DFT results

With DFT-r2SCAN, we obtain for BaPbGe2O6 (Fm-3m) a density ρ of 8.336 g/cm3, a ⟨dNN⟩ of 2.100 angstrom, an a of 7.757 angstrom and an avg. NN distance at the Pb site (12 neighbors) of 2.742 angstrom.